| formula | system | theory | remark | isotropic ¹¹⁵In hyperfine coupling [MHz] | principal ¹¹⁵In hyperfine value (smallest in size) [MHz] | principal ¹¹⁵In hyperfine value (middle in size) [MHz] | principal ¹¹⁵In hyperfine value (largest in size) [MHz] |
|---|---|---|---|---|---|---|---|
| amorphous InGaZnO_x (In/Ga/Zn molar ratio 10/1/1) | In atom (neighbours O at 2.14, 2.16, 2.17, 2.18, 2.18 and 2.39 Å; nearest metal Ga at 3.02 Å; 5.08 Å from the defect) at an O vacancy (charge +1; the missing O was bonded to 3 In; nearest metals In at 1.7 Å, In at 2.2 Å, In at 2.3 Å, In at 3.2 Å and In at 3.6 Å) | LAK on r2SCAN geometries | not checked against measurements; a learned potential made the glass; the isotropic part lacks core polarization; this form is never the stable one in HSE06 | 44.2 | 41.8 | 42.3 | 48.6 |
| amorphous In-Ga-Zn oxide (In:Ga:Zn = 1:1:2) | In atom (neighbours O at 2.04, 2.12, 2.20 and 2.27 Å; nearest metal Zn at 2.99 Å; 2.3 Å from the defect) with the most spin in its sphere at an O vacancy (charge +1; the missing O was bonded to 1 In and 2 Zn; nearest metals Zn at 2.0 Å, Zn at 2.3 Å, In at 2.3 Å, Ga at 3.3 Å and Ga at 3.5 Å) | LAK on r2SCAN geometries | not checked against measurements; a learned potential made the glass; it may ionize in a larger cell; the isotropic part lacks core polarization; this form is never the stable one in HSE06 | 2273 | 2229 | 2232 | 2358 |
| low-density a-InGaZnO4 (ρ = 5.24 g/cm³) | In atom (neighbours O at 2.10, 2.14, 2.16, 2.18 and 2.18 Å; nearest metal Ga at 3.36 Å; 3.1 Å from the defect) at interstitial H (charge 0; as H on metal; nearest metals In at 2.3 Å, Ga at 3.1 Å, In at 3.1 Å, Zn at 3.2 Å and In at 3.2 Å) | DFT (r2SCAN) | a learned potential made the glass; this method's Ga and In couplings were 30 to 70% too small in two measured radicals; the isotropic part lacks core polarization; this form is never the stable one in HSE06 | -44.6 | -43.5 | -44.9 | -45.4 |
| amorphous InGaZnO_x (In/Ga/Zn molar ratio 1/3/2) | In atom (neighbours O at 2.02, 2.05, 2.07 and 2.08 Å; H at 2.25 Å; nearest metal Zn at 2.88 Å; 2.25 Å from the defect) at interstitial H (charge 0; as H on metal; nearest metals In at 2.2 Å, Ga at 2.7 Å, Ga at 2.9 Å, Zn at 3.0 Å and Zn at 3.0 Å) | LAK on r2SCAN geometries | a learned potential made the glass; the isotropic part lacks core polarization; this form is never the stable one in HSE06 | -350 | -335 | -357 | -358 |
| amorphous InGaZnO_x (In/Ga/Zn molar ratio 3/2/1) | In atom (neighbours O at 2.06, 2.10, 2.13, 2.14 and 2.36 Å; nearest metal In at 3.35 Å; 5.59 Å from the defect) at an O vacancy holding one H (charge 0; as H on metal; the missing O was bonded to 1 In, 1 Ga and 1 Zn; nearest metals Ga at 1.9 Å, In at 2.0 Å, Zn at 2.3 Å, In at 2.8 Å and Ga at 3.0 Å) | LAK on r2SCAN geometries | not checked against measurements; a learned potential made the glass; it may ionize in a larger cell; the isotropic part lacks core polarization; this form is never the stable one in HSE06 | 86.0 | 85.0 | 85.0 | 89.0 |
| amorphous In-Zn-O with In:Zn = 5:1 | In atom (neighbours O at 2.01, 2.10, 2.18, 2.22 and 2.22 Å; nearest metal Zn at 2.99 Å; 5.12 Å from the defect) at an O vacancy (charge +1; the missing O was bonded to 3 In; nearest metals In at 2.3 Å, In at 2.4 Å, In at 2.8 Å, In at 3.0 Å and In at 3.2 Å) | DFT (r2SCAN) | not checked against measurements; a learned potential made the glass; it may ionize in a larger cell; this method's Ga and In couplings were 30 to 70% too small in two measured radicals; the isotropic part lacks core polarization; this form is never the stable one in HSE06 | 103 | 101 | 102 | 106 |
| amorphous In-Ga-Zn oxide (In:Ga:Zn = 1:4:1) | In atom (neighbours O at 2.01, 2.04, 2.16, 2.17 and 2.38 Å; nearest metal Ga at 3.00 Å; 2.17 Å from the defect) at an O vacancy (charge +1; the missing O was bonded to 1 In and 2 Ga; nearest metals Ga at 1.8 Å, Ga at 1.9 Å, In at 2.2 Å, Ga at 3.0 Å and Ga at 3.2 Å) | LAK on r2SCAN geometries | not checked against measurements; a learned potential made the glass; the isotropic part lacks core polarization; this form is never the stable one in HSE06 | 93.0 | 84.0 | 85.0 | 109 |
| amorphous InGaZnO_x (In/Ga/Zn molar ratio 4/2/3) | In atom (neighbours O at 2.04, 2.18, 2.20, 2.24, 2.31 and 2.31 Å; nearest metal Zn at 3.18 Å; 5.31 Å from the defect) at an O vacancy (charge +1; the missing O was bonded to 1 In, 1 Ga and 1 Zn; nearest metals Ga at 1.9 Å, Zn at 2.3 Å, In at 2.6 Å, Zn at 3.0 Å and In at 3.5 Å) | HSE06 on r2SCAN geometries | not checked against measurements; a learned potential made the glass; it may ionize in a larger cell; this method's Ga and In couplings were 30 to 70% too small in two measured radicals; the isotropic part lacks core polarization; this form is never the stable one in HSE06 | 75.2 | 72.3 | 72.7 | 80.6 |
| amorphous InGaZnO_x (In/Ga/Zn molar ratio 3/1/1) | In atom (neighbours O at 2.13, 2.13, 2.16, 2.22, 2.23 and 2.28 Å; nearest metal Zn at 3.03 Å; 5.09 Å from the defect) at an O vacancy (charge +1; the missing O was bonded to 4 In; nearest metals In at 1.9 Å, In at 2.1 Å, In at 2.3 Å, In at 2.8 Å and Zn at 3.8 Å) | DFT (r2SCAN) | not checked against measurements; a learned potential made the glass; the structure isn't a minimum in HSE06; this method's Ga and In couplings were 30 to 70% too small in two measured radicals; the isotropic part lacks core polarization; this form is never the stable one in HSE06 | 69.9 | 67.2 | 67.2 | 75.2 |
| amorphous In-Ga-O with In:Ga = 1:2 | In atom (neighbours O at 2.08, 2.10, 2.11, 2.14 and 2.25 Å; nearest metal Ga at 2.98 Å; 4.78 Å from the defect) at an O vacancy holding two H (charge +1; as H2; the missing O was bonded to 4 Ga; nearest metals Ga at 1.9 Å, Ga at 2.2 Å, Ga at 2.3 Å, Ga at 2.3 Å and Ga at 3.3 Å) | LAK on r2SCAN geometries | not checked against measurements; a learned potential made the glass; the isotropic part lacks core polarization; this form is never the stable one in HSE06 | 90.0 | 87.0 | 87.0 | 95.0 |
| amorphous In-Ga-O with In:Ga = 1:5 | In atom (neighbours O at 2.05, 2.12, 2.14, 2.19, 2.42 and 2.52 Å; nearest metal Ga at 2.95 Å; 4.65 Å from the defect) at an O vacancy (charge +1; the missing O was bonded to 3 Ga; nearest metals Ga at 1.7 Å, Ga at 1.8 Å, Ga at 2.3 Å, Ga at 2.7 Å and Ga at 3.4 Å) | LAK on r2SCAN geometries | not checked against measurements; a learned potential made the glass; the structure isn't a minimum in HSE06; the isotropic part lacks core polarization; this form is never the stable one in HSE06 | 39.7 | 35.6 | 36.4 | 47.0 |
| amorphous InGaZnO_x (In/Ga/Zn molar ratio 1/1/4) | In atom (neighbours O at 2.05, 2.06, 2.19, 2.24 and 2.30 Å; nearest metal Zn at 3.06 Å; 4.37 Å from the defect) at an O vacancy (charge +1; the missing O was bonded to 1 Ga and 2 Zn; nearest metals Ga at 1.8 Å, Zn at 2.0 Å, Zn at 2.3 Å, Zn at 3.1 Å and Zn at 3.1 Å) | HSE06 on r2SCAN geometries | not checked against measurements; a learned potential made the glass; this method's Ga and In couplings were 30 to 70% too small in two measured radicals; the isotropic part lacks core polarization; this form is never the stable one in HSE06 | 47.4 | 45.4 | 45.6 | 51.4 |
| amorphous In-Zn-O with In:Zn = 1:2 | In atom (neighbours O at 2.07, 2.12, 2.16, 2.27 and 2.30 Å; H at 2.06 Å; nearest metal Zn at 3.00 Å; 2.06 Å from the defect) at interstitial H (charge 0; as H on metal; nearest metals Zn at 1.7 Å, In at 2.1 Å, In at 2.5 Å, Zn at 2.9 Å and Zn at 3.0 Å) | HSE06 on r2SCAN geometries | a learned potential made the glass; the structure isn't a minimum in HSE06; this method's Ga and In couplings were 30 to 70% too small in two measured radicals; the isotropic part lacks core polarization; this form is never the stable one in HSE06 | -184 | -163 | -194 | -195 |
| amorphous In-Zn-O with In:Zn = 1:3 | In atom (neighbours O at 2.12, 2.12, 2.13, 2.16 and 2.30 Å; nearest metal Zn at 2.86 Å; 4.74 Å from the defect) at an O vacancy (charge +1; the missing O was bonded to 2 In and 2 Zn; nearest metals Zn at 1.8 Å, Zn at 2.3 Å, In at 2.4 Å, In at 2.6 Å and Zn at 2.8 Å) | DFT (r2SCAN) | not checked against measurements; a learned potential made the glass; it may ionize in a larger cell; this method's Ga and In couplings were 30 to 70% too small in two measured radicals; the isotropic part lacks core polarization; this form is never the stable one in HSE06 | 200 | 198 | 199 | 203 |
| amorphous InGaZnO_x (In/Ga/Zn molar ratio 4/1/1) | In atom (neighbours O at 2.15, 2.16, 2.18, 2.26, 2.28 and 2.31 Å; nearest metal In at 3.14 Å; 2.4 Å from the defect) at an O vacancy holding one H (charge 0; as H on metal; the missing O was bonded to 1 In and 2 Ga; nearest metals In at 1.9 Å, Zn at 2.0 Å, In at 2.4 Å, In at 2.5 Å and Ga at 3.4 Å) | HSE06 on r2SCAN geometries | not checked against measurements; a learned potential made the glass; the structure isn't a minimum in HSE06; this method's Ga and In couplings were 30 to 70% too small in two measured radicals; the isotropic part lacks core polarization; this form is never the stable one in HSE06 | -30.5 | -28.8 | -30.9 | -31.8 |
| amorphous In-Ga-Zn oxide (In:Ga:Zn = 1:2:1) | In atom (neighbours O at 2.08, 2.11, 2.12, 2.16 and 2.17 Å; nearest metal Ga at 3.16 Å; 4.88 Å from the defect) at an O vacancy holding one H (charge 0; as H on metal; the missing O was bonded to 1 In and 2 Zn; nearest metals Zn at 1.8 Å, Zn at 1.8 Å, In at 2.6 Å, Ga at 3.3 Å and Ga at 3.7 Å) | HSE06 on r2SCAN geometries | not checked against measurements; a learned potential made the glass; this method's Ga and In couplings were 30 to 70% too small in two measured radicals; the isotropic part lacks core polarization; this form is never the stable one in HSE06 | 67.5 | 64.3 | 65.0 | 73.1 |